- ordered SnS1.5Se0.5 in No. 8: MACE-MPA-0+D3(BJ) (machine-learned potential) formation energy -0.52 eV per atom